Calculated properties

At the PET-OMat-S (machine-learned potential) level, Cs2TeCl4I2 (I4/m) (remark: without LO-TO splitting) shows an ω_max(Γ) of 249 cm-1.

At the PET-MAD-S 1.6 (machine-learned potential) level, ScHf₂In₃ (Cmmm) (remark: without LO-TO splitting) shows an ω_max(Γ) of 217 cm-1.

At the DFT (PBEsol) level, Pt₄In (Imma) (remark: without LO-TO splitting) shows an ω_max(Γ) of 199 cm-1.

At the MACE-MPA-0 (machine-learned potential) level, TiMnGaC (P-6m2) (remark: without LO-TO splitting) shows an ω_max(Γ) of 548 cm-1.